## tetragonal Co2NiAl5 [I4mm], (100) facet, thickness t = 5.9 Å
HSE12 results
work function: 4.63 eV

## rhombohedral CaCoC2O6 [R-3], neutral vacancy on the Co sublattice (V_{Co}), periodic cell with 40 atoms
hybrid DFT (HSE06) results
remark: doubtful: the result may have an error that comes from the set-up or the analysis
calculated max. energy gap near EF: 2.034 eV

## hexagonal TiCoGe [P63mc]
PET-OMat-S (machine-learned potential) results
G_VRH: 58.03 GPa
VRH Young's modulus: 153.3 GPa
C11: 262.4 GPa
C12: 132.4 GPa
C13: 104.0 GPa
C33: 148.8 GPa

## tetragonal Rh5NiS8 [I-4m2], neutral vacancy on the Rh sublattice (V_{Rh}) (4-fold site), vs. pure elements, 28 atoms/cell
DFT (LDA) results
remark: doubtful: it includes the strain energy of another functional's geometry
E_form: 1.66 eV